Calculated properties

formula & space group & method & K_0 [GPa] & observed \\
\hline
Ga₂Hf₆W & P6̄2m & PET-OMat-S (machine-learned potential) & 114 & - \\
InP & - & vdW-DF-cx & 63 & bulk modulus = 71.1 GPa (zincblende, single crystal, 300 K, from measured elastic constants, ultrasonic wave velocities) \\